First-principles data

r2SCAN+rVV10 gives C₁₂H₈AgN₃O₃S [#2] an elastic constant (C44) of 9.1 GPa, an elastic constant (C55) of 7.8 GPa, an elastic constant (C66) of 4.7 GPa, an elastic constant (C14) of 1.6 GPa, an elastic constant (C15) of 1.4 GPa and an elastic constant (C16) of 0.1 GPa.
r2SCAN meta-GGA predicts that Zr₄PS₅ [#12] has an elastic constant (C46) of -11.1 GPa.